DFT results

- NiIn<sub>5</sub> (space group P4/mmm): PET-OMat-S (machine-learned potential) (remark: without LO-TO splitting) highest optical phonon frequency at Γ 140 1/cm
- RbCdAsBr3Cl3 (space group P1): PET-OMAD-S (machine-learned potential) incompressibility 14 GPa